Simulation summary

Q: What does PBEsol+DMFT give for Sn_Fe (next to 8 Fe) in D03 triiron silicide (1/24 substitution)?
A: The max. long-lived d moment (PM state) is 2.396 μ_B and the highest instantaneous on-site magnetic moment of the d electrons is 2.646 μ_B.

Q: What does r²SCAN give for neutral Ti_Pd in TiPdPb (space group F-43m) (cell size N_atoms = 24)?
A: The average outward movement of the atoms coordinating the defect site is 0.038 angstrom and the maximum atomic displacement in the host lattice is 0.079 angstrom.

Task: estimate the r²SCAN50 result for a neutral Bi vacancy (6-fold site) in MnBi2S4 (space group C2/m) (28-atom cell) (remark: not the ground state; doubtful).
Answer: calculated widest DOS gap near the Fermi level EF 1.567 eV

Q: What does GGA-PBEsol give for In2GaP3 (space group Cm)?
A: The calculated widest DOS gap near the Fermi level EF is 0.747 eV and the calculated energy gap between occupied and unoccupied states is 0.747 eV.

Task: estimate the HSE06+D3 result for WMoSe2Te2 (space group Cm).
Answer: mean layer spacing 6.926 angstrom

Q: What does DD-RSH-CAM give for neutral S_i in 2H-chromium disulfide (cell size N_atoms = 24)?
A: The calculated energy gap between occupied and unoccupied states is 0.160 eV.

Task: estimate the AM05 result for Sr2CuO3 (space group Immm).
Answer: density of states N(E) averaged over approximately EF ± 0.4 eV 0.127 states/eV per atom

Task: estimate the WC result for the (110) surface plane of LaAgInGa (space group F-43m) (film thickness 7.5 Å) (remark: doubtful).
Answer: vacuum work function 3.49 eV

Q: What does HSE give for BaAgAuS2 (space group C2/m)?
A: The calculated widest DOS gap near the Fermi level EF is 1.593 eV and the calculated energy gap between occupied and unoccupied states is 1.593 eV.

Q: What does r²SCAN give for Br_S in silver copper sulfide (space group Cmcm) (1/8 substitution)?
A: The unit-cell parameter a is 3.865 angstrom, the b-axis lattice constant is 7.048 angstrom, the length of lattice vector c is 8.225 angstrom, the average distance from the impurity site to the 5 nearest atoms is 2.709 angstrom and the change in average atomic volume is 1.825 %.

Q: What does GGA-PBEsol give for the (100) surface of Ag2CuSnSe4 (space group I-42m) (8.5 Å film)?
A: The surface energy is 0.55 J/m^2.

Q: What does MACE-MPA-0 (machine-learned potential) give for a neutral O interstitial in Ti2PtAl3 (space group Imma) (24-atom cell, from the pure elements)?
A: The defect formation energy is -3.04 eV.

Q: What does PET-OMAD-S (machine-learned potential) give for As_Nb in WC-type niobium nitride (space group P-6m2) (1/18 substitution)?
A: The energy of substitution is 4.47 eV.

Task: estimate the GGA-PBEsol result for the (010) surface plane of InGaAl3As5 (space group Cm) (film thickness 6.1 Å).
Answer: valence band maximum below the vacuum level 5.23 eV

Q: What does r²SCAN+SOC give for the (110) surface plane of Zr2Ag3 (space group I4/mmm) (film thickness 9.5 Å)?
A: The density of states N(E) averaged over approximately EF ± 0.2 eV is 0.740 states/eV per atom.

Task: estimate the LDA result for a thin (101)-oriented layer of Ca2ScPd3 (≈10-Å-thick layer, indices in the ordered crystal's lattice basis).
Answer: density of states N(E) averaged over approximately EF ± 0.2 eV 0.613 states/eV per atom

Task: estimate the HSE result for Rb3TiCl6 (space group R-3).
Answer: max. atomic spin moment ms 0.881 μ_B

Task: estimate the r²SCAN result for the (010) surface of Sr2Ag2Ge (space group C2/c) (11.9 Å film).
Answer: surface energy 0.74 J/m^2

Q: What does DD-r²SCANH+SOC give for WMo2S6 (space group Cm)?
A: The calculated widest DOS gap near the Fermi level EF is 1.341 eV and the calculated energy gap between occupied and unoccupied states is 1.341 eV.

Task: estimate the HSE06+D3(BJ) result for S substituting for Se (3-fold site) in Sb8Se3 (space group C2/m) (1 in 9).
Answer: energy of substitution 0.00 eV

Task: estimate the GGA-PBEsol result for a neutral Co vacancy (site 1 of 6) in Co6NiGe4 (space group P3m1) (33-atom cell, from the pure elements).
Answer: defect formation energy 0.96 eV

Q: What does GGA-PBEsol give for Bi_Mg in Mg3HgS4 (space group P-43m) (1/12 substitution)?
A: The calculated widest DOS gap near the Fermi level EF is 1.520 eV and the calculated energy gap between occupied and unoccupied states is 0.000 eV.

Q: What does EAM (force field) give for TaAu4 (space group I4/mmm) (remark: doubtful: it relaxed to a cell whose proportions differ from the given one's by over 8%)?
A: The mean atomic volume is 17.4 Å^3/atom.

Task: estimate the HSE result for Mg2Pd3Sn2 (space group R3m) (remark: doubtful: it includes the strain energy of another functional's geometry).
Answer: E_f -0.78 eV per atom